PBEsol predicts that Co₄Ni₃Ga (#139) (-1% biaxial strain parallel to (001)) has a net magnetic moment of 0.89 μB per atom.
HSE06 predicts that MgHgS2 (Cm) (+2% biaxial strain in the (001) plane) has a volume of 24.6 Å³ per atom.
PET-OMAD-S (machine-learned potential) predicts that Sn₃SeTe₂ (#71) has a formation energy of -0.34 eV per atom.
PBEsol+DMFT gives Co₂TaSi₂ (#139) (-2.4% biaxial strain parallel to (100)) a calculated band gap of 0.00 eV.
OFR2 predicts that PdTe2 (P-3m1) (+1.5% shear strain between [0001] and [1-100]) has a density of states within about 0.2 eV of the Fermi level of 0.493 states/eV per atom, a mean Fermi velocity of 6.128 10⁵ m/s, an energy relative to the unstrained cell of 0.361 meV/atom and a shear stress of 0.304 GPa.
PBEsol gives LiAl₂B₆ (#191) a formation energy of -0.15 eV per atom.
r2SCAN gives ZnTiH₆ (#225) (remark: doubtful) a hole mass (harmonic mean over directions) of 0.373 m_e.
r2SCAN+D3(BJ)-ATM predicts that C₄H₁₁NO₂S (#31) (applied [100]–[001] shear of +3.38%) has a mean electron effective mass of 0.99 electron masses.
BEEF-vdW gives TlLuTe₂ (#194) (in the unit cell of CsLuTe₂) a calculated band gap of 0.88 eV.
rev-vdW-DF2 predicts that ScICl (#2) has a calculated band gap of 0.00 eV.
PET-OMat-S (machine-learned potential) predicts that MgScSi₆ (#123) (remark: without LO-TO splitting) has a highest zone-center phonon frequency of 333 cm⁻¹.
HSE06 predicts that ScVTa₂O₈ (#3) (+3% biaxial strain parallel to (001), zero out-of-plane strain) has a calculated band gap of 3.02 eV.